DFT results

Compound, Case, Theory, Remark, Result
"dried a-SiO2 with strained, exposed Si sites and 1.4 free OH/nm²", "reaction MoO2Cl2 → MoO2Cl2* (in which the surface's O-Si bond parts) at a full inhibitor layer of aniline (bound by aniline → C6H6N* + H*; 1.4 per nm²), 1.45 nm² cell, gas at 10 Pa", transition-state theory on optB88-vdW//r2SCAN+rVV10, not checked against measurements; one patch of a glass that a learned potential made; the slab has a lower form; with estimated vibrations, "Arrhenius activation energy of the reaction from the adsorbed state (400 °C) 0.71 eV; log10 of the rate constant of the reaction from the adsorbed state in s⁻¹ (400 °C) 7.9; log10 of the reverse rate constant in s⁻¹ (400 °C) 4.6; log10 of the forward rate per site in s⁻¹, ignoring the reverse reaction (400 °C) -0.9"
clean W(110) surface, "reaction HfCl4 → HfCl3* + Cl* at a full inhibitor layer of ethanethiol (bound by EtSH → C2H5S* + ½ H2; 6.1 per nm²), less one molecule per cell,, 1.48 nm² cell, gas at 10 Pa", transition-state theory on r2SCAN+rVV10, "not checked against measurements; from a constrained structure, not a true saddle; the top may be a constrained point on the way into the layer; with estimated vibrations", "Arrhenius activation energy of the reaction from the adsorbed state (250 °C) 0.32 eV; log10 of the prefactor of the reaction from the adsorbed state in s⁻¹ (250 °C) 12.1; log10 of the rate constant of the reaction from the adsorbed state in s⁻¹ (250 °C) 9.1; log10 of the reverse rate constant in s⁻¹ (250 °C) -0.3; log10 of the forward rate per site in s⁻¹, ignoring the reverse reaction (250 °C) 0.8"
a-Si3N4 with 4.3 NH2/nm² and 4.3 NH/nm², "reaction N-H* + HBpin → N-B(pin)* + H2 (HBpin = pinacolborane), 1.16 nm² cell, gas at 10 Pa", transition-state theory on HSE06-D3(BJ)//r2SCAN+rVV10, r2SCAN+rVV10 missed its lab check on sticking probabilities; its edge-sharing tetrahedra may be unusually reactive; one patch of a glass that a learned potential made; the slab has a lower form, Arrhenius activation energy of the reaction from the adsorbed state (250 °C) 0.90 eV; log10 of the rate constant of the reaction from the adsorbed state in s⁻¹ (250 °C) 3.7; log10 of the reverse rate constant in s⁻¹ (250 °C) -3.1; log10 of the reaction probability per collision (250 °C) -5.9
amorphous Al2O3 with 7.2 OH per nm², "reaction O-H* + AlMe2(OiPr) → O-AlMe2* + iPrOH (AlMe2(OiPr) = isopropoxodimethylaluminium) at a full inhibitor layer of (dimethylamino)trimethylsilane (bound by SiMe3(NMe2) + H* → SiC3H9* + C2H7N; 2.7 per nm²), 1.11 nm² cell, gas at 10 Pa", transition-state theory on optB88-vdW//r2SCAN+rVV10, "not checked against measurements; from a constrained structure, not a true saddle; one patch of a glass that a learned potential made; the slab has a lower form; the top may be a constrained point on the way into the layer; with estimated vibrations", Arrhenius activation energy of the reaction from the adsorbed state (250 °C) 0.95 eV; log10 of the rate constant of the reaction from the adsorbed state in s⁻¹ (250 °C) 3.9; log10 of the reverse rate constant in s⁻¹ (250 °C) 2.2; log10 of the reaction probability per collision (250 °C) -6.7